{"compound": "CuLaBaS2Se", "space_group": "Cmcm", "system": "(100)-plane biaxial strain: +3%", "method": "GGA-PBEsol", "theoretical lowest direct band-gap energy E_dir [eV]": 1.135}
{"compound": "AlAgSiTe4", "space_group": "I-4", "method": "HSE06", "theoretical lowest direct band-gap energy E_dir [eV]": 2.478, "directional harmonic mean hole mass ⟨1/m_h*⟩⁻¹ [m_e]": 0.343}
{"compound": "SnZr4S7Se3", "space_group": "P3m1", "method": "vdW-DF3-opt2", "theoretical lowest direct band-gap energy E_dir [eV]": 1.028}
{"compound": "Zn4Mg2Se5Te", "space_group": "Cm", "method": "evGW@r2SCAN", "theoretical lowest direct band-gap energy E_dir [eV]": 2.786}
{"compound": "InLaRb2O4", "space_group": "P2/m", "method": "N12-SX", "theoretical lowest direct band-gap energy E_dir [eV]": 3.744, "directional harmonic mean hole mass ⟨1/m_h*⟩⁻¹ [m_e]": 1.533}
{"compound": "ZnAl2SnN4", "space_group": "Pm", "system": "+2% biaxial strain in the (001) plane", "method": "GW (G₀W₀@PBE)", "theoretical lowest direct band-gap energy E_dir [eV]": 1.752}
{"compound": "Ruddlesden-Popper ZrBa2O4", "space_group": "I4/mmm", "method": "WC", "theoretical lowest direct band-gap energy E_dir [eV]": 3.198}
{"compound": "C2MgN2Se2", "space_group": "P21/c", "system": "at 3 GPa", "method": "HSE12s", "theoretical lowest direct band-gap energy E_dir [eV]": 3.864}
{"compound": "TaAg3SeTe3", "space_group": "R3m", "method": "LDA", "theoretical lowest direct band-gap energy E_dir [eV]": 0.405}
{"compound": "TaCs2OBr5", "space_group": "I4mm", "method": "HSE06", "theoretical lowest direct band-gap energy E_dir [eV]": 3.214, "directional harmonic mean hole mass ⟨1/m_h*⟩⁻¹ [m_e]": 1.413}
{"compound": "InAl2As3", "space_group": "Cmc21", "method": "sX-LDA", "theoretical lowest direct band-gap energy E_dir [eV]": 1.628}
{"compound": "C6H4ClNO2", "space_group": "P1", "method": "DD-r2SCANH", "theoretical lowest direct band-gap energy E_dir [eV]": 6.198}
{"compound": "InAl4BAs6", "space_group": "Cm", "system": "on the lattice of InAl4BP6", "method": "MN15", "theoretical lowest direct band-gap energy E_dir [eV]": 2.549, "median optical transition energy [eV]": 7.156}
{"compound": "C7H6N4S", "space_group": "P-1", "method": "DD-RSH-CAM", "theoretical lowest direct band-gap energy E_dir [eV]": 4.432}
{"compound": "C20H28Se4", "space_group": "P-1", "method": "HSE06+D3", "theoretical lowest direct band-gap energy E_dir [eV]": 1.916, "directional harmonic mean hole mass ⟨1/m_h*⟩⁻¹ [m_e]": 1.238}
{"compound": "B4P3Sb", "space_group": "Amm2", "method": "r²SCAN", "theoretical lowest direct band-gap energy E_dir [eV]": 0.731}
{"compound": "Sn5MgO6", "space_group": "P4mm", "system": "under 3 GPa pressure", "method": "HSE06@PBE", "theoretical lowest direct band-gap energy E_dir [eV]": 2.073}
{"compound": "Ag3GeF7", "space_group": "R3m", "system": "under uniaxial strain of +3% in the [11-20] direction", "method": "RS-DDH", "theoretical lowest direct band-gap energy E_dir [eV]": 3.554}
{"compound": "ZrAl2ZnN4", "space_group": "Pm", "method": "LAK", "theoretical lowest direct band-gap energy E_dir [eV]": 3.256}
{"compound": "CuK5O2Te", "space_group": "P4/mmm", "method": "DD-PBE0", "theoretical lowest direct band-gap energy E_dir [eV]": 3.687}
{"compound": "C6H5ClN2O2", "space_group": "Pc", "system": "under 1.5 GPa pressure", "method": "HSE06+D3(BJ)", "theoretical lowest direct band-gap energy E_dir [eV]": 2.312}
{"compound": "Cs2HfO3", "space_group": "Cmcm", "method": "EV93", "theoretical lowest direct band-gap energy E_dir [eV]": 4.425}
{"compound": "beta-V2Mg2O7", "system": "under uniaxial strain of -0.5% in the [010] direction", "method": "GGA-PBEsol", "theoretical lowest direct band-gap energy E_dir [eV]": 2.767}
{"compound": "Cs6H4ClF", "space_group": "C2/m", "method": "DSH", "theoretical lowest direct band-gap energy E_dir [eV]": 5.667}